Computed values

| compound | system | functional | remark | result |
|---|---|---|---|---|
| amorphous In-Ga-Zn oxide (In:Ga:Zn = 1:3:6) | O atom (of a hydroxyl; neighbours Ga at 1.89 Å (which has 4 O), Zn at 2.06 Å (4 O); H at 0.965 Å; 0.97 Å from the defect) at interstitial H (charge +1; as a hydroxyl; nearest metals Ga at 2.4 Å, Zn at 2.6 Å, Zn at 2.7 Å, Zn at 2.8 Å and Ga at 3.2 Å) | LAK ΔSCF on r2SCAN geometries | a learned potential made the glass; without the cell's charged background, about 0.2 eV higher per unit of positive charge | O 1s binding energy relative to the average for oxygen in the defect-free film 1.94 eV |
| gas-phase dissociative ionization e⁻ + AlMe(PH3) → Al(PH3)⁺ + CH3 + 2 e⁻ | - | ωB97M-V//ωB97X-D3(BJ) | not checked against measurements | thermochemical threshold at 0 K 8.14 eV |
| a-SiO2 with a surface OH coverage of 4.1 per nm² | reaction [C2H3O2]* + Ru(dmbd)(CO)3 → [C2H3O2]Ru(dmbd)(CO)2* + CO (Ru(dmbd)(CO)3 = tricarbonyl(2,3-dimethylbutadiene)ruthenium) at a full inhibitor layer of acetic acid (bound by AcOH + OH* → C2H3O2* + H2O; 3.4 per nm²), in-plane cell area 1.45 nm², pressure of the gas 10 Pa | transition-state theory on optB88-vdW//r2SCAN+rVV10 | not checked against measurements; one patch of a glass that a learned potential made; the slab has a lower form; with estimated vibrations | Arrhenius-form activation energy for release of the gaseous product from the surface at 250 °C 0.23 eV; log10 k_des (k_des in s⁻¹) for the gaseous product at 250 °C 10.4 |
| non-crystalline SiCN hydrogenated to 39 at.% H (cell formula Si36N22C28H54) | reaction Si-N + H2S → Si-SH + H-N of one molecule with one Si-N bond, one scissile bond of 1.79 Å chosen for a low-energy product, 4 N around the attacked Si, 3 Si around the leaving N at 112° and 127° to the scissile bond | rev-vdW-DF2 on r2SCAN+rVV10 geometries | not checked against measurements; the glass is a bond-switching model | initial-state energy (molecule next to the bond) referenced to the free gas and the bare glass -0.39 eV |
| the gas-phase dissociation Hf(NHMe)4⁺ → Hf(NHMe)3 + NHMe⁺ (rearranged) | - | ωB97M-V//ωB97X-D3(BJ) | not checked against measurements | D(0 K) 2.85 eV |
| InGaZnO4 (amorphous, quench rate = 270 K/ps) | In atom (bonded to 5 O; 3.60 Å from the defect) at an O vacancy (charge +2; the missing O was bonded to 1 In, 1 Ga and 2 Zn; nearest metals In at 2.4 Å, Zn at 2.4 Å, Ga at 2.6 Å, Zn at 3.0 Å and Zn at 3.2 Å) | r²SCAN | not checked against measurements; a learned potential made the glass; without the cell's charged background, about 0.2 eV higher per unit of positive charge; with the core hole its sign may differ | initial-state indium 1s core-electron binding energy minus its mean value in the film without defects 0.23 eV; initial-state In 1s core-level shift (CLS) from the same atom's binding energy in the pristine structure 0.07 eV |
| H loss from cyclic CH2CH2CH2CH2CHCH* to cyclic CH2CH2CH2CHCHCH* and adsorbed H on Al-terminated RuAl(100) | - | rev-vdW-DF2 | - | transition-state C–H bond length for the bond being broken 1.72 Å; magnitude of the TS imaginary frequency with the slab atoms held fixed 622 cm⁻¹; Bader charge on the adsorbate in the transition state (net) -1.54 e; zero-point vibrational energy correction to the forward reaction barrier -0.14 eV |
| aqueous conversion of [As(HPO4)(OH)4]⁻ (trigonal bipyramidal, singlet, ligand bound by 1 phosphoryl O, protonated at phosphoryl O) to [AsO(HPO4)(OH)2]⁻ (tetrahedral, singlet, ligand bound by 1 phosphoryl O, protonated at phosphoryl O) | balanced by liquid water; ligand, in any protonation state: phosphate | ωB97M-V/SMD//B3LYP-D4 with 12 explicit outer waters and a learned potential's vibrations | not checked against measurements; unsure by about 10 kJ/mol | standard Gibbs energy difference (products − reactants) at 25 °C 1.0 kJ mol⁻¹ |
| elementary step *Al(CH3)3 + *MoOCl4 → *Al(CH3)3Cl + *MoOCl3 on the Mo(110) surface | - | r2SCAN+rVV10//rev-vdW-DF2 | this method puts whole depositions too far uphill; a pose with a barely broken bond is lower | surface reaction energy ΔE, each adsorbate in its own cell 0.26 eV |
| gas-phase reaction SiMe3(NEtMe) → SiMe3(NHMe) + C2H4 | - | transition-state theory on ωB97M(2)//PBE0-D3(BJ) | not checked against measurements | lg(k∞/s⁻¹) at T = 200 °C -17.6; lg(k∞/s⁻¹) at T = 300 °C -12.2; lg(k∞/s⁻¹) at T = 400 °C -8.4 |
| β-Si3N4(0001) with 6.0 NH2 and 6.0 NH per nm² | reaction N-SiH(NMe2)2* + H → N-SiH(NMe2)* + HNMe2 (ligand's removal by a hydrogen atom; following N-H* + SiH(NMe2)3 → N-SiH(NMe2)2* + HNMe2; the grafted Si is bonded to one NH of the surface), 1.50 nm² cell | r2SCAN+rVV10 | not checked against measurements | energy of adsorption before reaction, with negative values for bound states -0.24 eV; reaction energy ΔE, separated reactants → separated products 0.03 eV |
| free pair of neutral silicon and tantalum atoms | lowest state identified, negative values mean the tantalum end is negative | scalar-relativistic r2SCAN | - | electric dipole moment at an internuclear distance of 1.2 Å 2.35 D; electric dipole moment at an internuclear distance of 1.3 Å 2.36 D; electric dipole moment at an internuclear distance of 1.4 Å -0.11 D; electric dipole moment at an internuclear distance of 1.5 Å 0.52 D; electric dipole moment at an internuclear distance of 1.6 Å 1.21 D; electric dipole moment at an internuclear distance of 1.8 Å 2.21 D |
| gas-phase dissociative ionization e⁻ + AlH2(OtBu) → AlH(OtBu)⁺ (rearranged) + H + 2 e⁻ | - | B2GP-PLYP-D3(BJ)//ωB97X-D3(BJ) | not checked against measurements | thermochemical threshold at 0 K 10.10 eV |
| P42/nmc tetragonal ZrO2 containing 6.25% germanium on the metal sites | +3% biaxial strain relative to the polar phase's (001) plane, lowest-energy orientation for this phase, one Zr30Ge2O64 SQS cell | r²SCAN | not checked against measurements; the tetragonal cell is distorted, and is tetragonal only on average | direction-averaged optical permittivity 4.75 |
| orthorhombic (Pca2_1) Hf0.5Zr0.5O2(001) ferroelectric capacitor with Nb-terminated NbN(111) electrodes at zero bias | 8 cation planes thick, ordered alloy, rock-salt NbN strained to fit the film, abrupt single-domain model, polarization counted from cubic fluorite, at the interface that the polarization points toward | r2SCAN+rVV10 | not checked against measurements; an electrode reconstructed; the film reconstructed here | surface density of contacts between the film's Zr and the electrode's Nb 12.6 per nm²; shortest Zr(film)–Nb(electrode) distance 2.95 Å; average contact length d_avg from zirconium in the film to niobium in the electrode 3.22 Å |
| wurtzite Al0.67Sc0.33N with La on 16.7% of the cation sites | stress-free, one quasi-random Al24Sc16La8N48 cell | r2SCAN+rVV10 | - | average Born effective charge of Al perpendicular to the c axis 2.68 e; mean Z*_zz of Al (z ∥ c) 2.70 e; average Born effective charge of Sc perpendicular to the c axis 3.08 e; mean Z*_zz of Sc (z ∥ c) 3.39 e; average Born effective charge of La perpendicular to the c axis 3.91 e; mean Z*_zz of La (z ∥ c) 3.89 e |